Simulation summary

Crystal & Symmetry & System & Theory & Remark & Defect formation enthalpy ΔH$_{f}$ [eV] \\
\hline
Mg$_{4}$Ta$_{3}$TiN$_{8}$ & R-3m & neutral Mg-site vacancy (VMg) (site 2 of 2), 32-atom cell, from the pure elements & hybrid DFT (HSE06) & doubtful: it includes the strain energy of another functional's geometry & 1.99 \\
Mg4Rh2AuCu & R-3m & neutral Cu vacancy, 32-atom cell, from the pure elements & DFT (PBEsol) & - & 0.49 \\
Ti$_{2}$PtSi$_{2}$ & P4/mbm & neutral Ti antisite on the Pt site (TiPt), 30-atom cell, from the pure elements & DFT (PBEsol) & - & 1.36 \\
TiNb$_{3}$C$_{2}$N$_{2}$ & I4/mmm & neutral C antisite on the N site (CN), 32-atom cell, from the pure elements & DFT (r2SCAN) & - & 0.98 \\
SrInGeH & P3m1 & neutral In-site vacancy (VIn), 36-atom cell, from the pure elements & DFT (r2SCAN) & doubtful & 2.52 \\
Mg$_{2}$Cd$_{4}$HgSe$_{7}$ & R3m & neutral Hg antisite on the Mg site (HgMg) (site 2 of 2), 42-atom cell, from the pure elements & hybrid DFT (HSE06) & doubtful: it includes the strain energy of another functional's geometry & 2.20 \\
Mn$_{2}$RuC$_{6}$N$_{6}$ & P-31m & neutral N antisite on the C site (NC), 30-atom cell, from the pure elements & DFT (PBEsol) & - & 0.55 \\
ZrGe$_{2}$Si$_{3}$N$_{8}$ & Cc & neutral interstitial Ge (Ge$_{i}$), 28-atom cell, from the pure elements & DFT (LDA) & doubtful: it includes the strain energy of another functional's geometry & 2.85 \\
Fe$_{2}$ZrO$_{5}$ & Cmcm & neutral O-site vacancy (VO) (next to 2 Fe and 1 Zr), 48-atom cell, from the pure elements & DFT (PBEsol) & doubtful & 3.36 \\
HfAlC$_{2}$ & P4/mmm & neutral Al antisite on the Hf site (AlHf), 32-atom cell, from the pure elements & MS-PBEl & doubtful: it includes the strain energy of another functional's geometry & 2.56 \\
Ba2Ca2As2O & I4/mmm & neutral Ca vacancy, 35-atom cell, from the pure elements & hybrid DFT (HSE06) & doubtful: it includes the strain energy of another functional's geometry & 4.80 \\
NbMoCr$_{2}$C$_{2}$ & P4mm & neutral Cr-site vacancy (VCr) (site 2 of 2), 24-atom cell, from the pure elements & SCAN+rVV10 & doubtful: it includes the strain energy of another functional's geometry & 2.25 \\
SrLa$_{2}$Ag & P4mm & neutral La-site vacancy (VLa) (next to 4 Ag, 8 La and 1 Sr), 32-atom cell, from the pure elements & PBEsol+D3(BJ) & doubtful: it includes the strain energy of another functional's geometry & 1.93 \\
Mg$_{3}$Y$_{3}$RhPd$_{2}$ & P31m & neutral Pd-site vacancy (VPd), 27-atom cell, from the pure elements & DFT (r2SCAN) & - & 2.37 \\
YAlSi & P31m & neutral O interstitial (O$_{i}$), 27-atom cell, from the pure elements & DFT (LDA) & doubtful: it includes the strain energy of another functional's geometry & -4.19 \\
InCoTiS$_{3}$ & P2$_{1}$/m & neutral Co-site vacancy (VCo), 36-atom cell, from the pure elements & optPBE-vdW & doubtful: it includes the strain energy of another functional's geometry & 0.53 \\